Q: What does PBEsol give for CaSnWO6 (P312) (remark: doubtful)?
A: The hole mass (harmonic mean over directions) is 4.000 m_e.

Q: What does PBEsol give for Na3In2GaO6 (C2/m) (remark: doubtful)?
A: The hole mass (harmonic mean over directions) is 1.625 m_e.